* Zr6AlC in R-3: r²SCAN+D3(BJ) formation energy -0.34 eV per atom
* HfIn3N4 in Pm-3m: RPA@r²SCAN formation energy -0.19 eV per atom
* tetragonal GeP in I4mm: SCAN density of states within about 0.2 eV of the Fermi level 0.196 states/eV per atom, mean Fermi velocity 15.45 10⁵ m/s
* NaIrSeS in Cm: HISS+SOC highest zone-centre vibration of the computed cell 323.6 cm⁻¹, energy of mixing from NaIrS2 and NaIrSe2 in the R-3m structure 10.96 meV/atom
* NbPtS2Se2 in P-3m1: BEEF-vdW (remark: doubtful: it relaxed to a cell whose proportions differ from the given one's by over 8%) lowest optical phonon at the zone centre (negative if imaginary) 12.40 cm⁻¹
* Zn3In2O6 in R3m: r²SCAN0 calculated band gap 3.32 eV [expt.: Zn3In2O6 (lamellar, wurtzite-type ZnO slabs interspersed with InO3 lamella, R-3m): band gap 2.6 eV]
* Mg3Ca in Pm-3m: hybrid DFT (HSE06) density of states within about 0.2 eV of the Fermi level 0.517 states/eV per atom, mean Fermi velocity 8.349 10⁵ m/s
* Al4P2AsSb in Pmm2: GFN1-xTB (tight binding) shear modulus (Hill average) 28.80 GPa, Young's modulus (Hill average) 75.90 GPa, highest zone-centre vibration of the computed cell 409.2 cm⁻¹, Poisson's ratio (Hill average) 0.318, Vickers hardness (empirical estimate) 4.349 GPa, longitudinal speed of sound in a polycrystal 5.606 km/s
* Cs2TeCl4Br2 in I4/mmm: DFT (PBEsol) calculated smallest direct gap 2.523 eV
* BaHfSbP in Cm: DFT (LDA) (remark: doubtful: it includes the strain energy of another functional's geometry) formation energy -0.92 eV per atom
* Li2AlIrO4 in P2/m: hybrid DFT (HSE06) volume 8.9 Å³ per atom
* MoPd in Pmma: MACE-MPA-0 (machine-learned potential) volume 15.3 Å³ per atom